{"formula": "(11-20)-oriented HgInPSe surface", "sg": "R3m", "case": "12.6 Å thin film", "xc": "BEEF-vdW", "electron affinity (EA) [eV]": 4.84}
{"formula": "(001)-oriented ordered pyrite NaO₂ surface", "case": "10.9 Å thin film", "xc": "MGGAC", "electron affinity (EA) [eV]": 3.42}
{"formula": "B₂NAs", "sg": "C2", "case": "2D sheet, thickness 1 layer", "xc": "r2SCAN+D3(BJ)", "electron affinity (EA) [eV]": 3.86}
{"formula": "BaBiBO4", "sg": "C2/m", "case": "(110) surface, 9.5 Å film", "xc": "HSE06", "electron affinity (EA) [eV]": 2.25}
{"formula": "HfV₂SnS₈", "sg": "Pm", "case": "2D sheet, layer count 2", "xc": "HISS", "remark": "doubtful", "electron affinity (EA) [eV]": 6.42}
{"formula": "(110)-oriented PbClBr surface", "sg": "Pnma", "case": "7.8 Å thin film", "xc": "PBEsol", "electron affinity (EA) [eV]": 3.43}
{"formula": "Li2PbO3", "sg": "C2/c", "case": "(010) surface, 9.3 Å film", "xc": "r2SCAN", "electron affinity (EA) [eV]": 4.04}
{"formula": "(100)-oriented NaCuF₃ surface", "sg": "Pnma", "case": "11.1 Å thin film", "xc": "r2SCAN", "electron affinity (EA) [eV]": 5.69}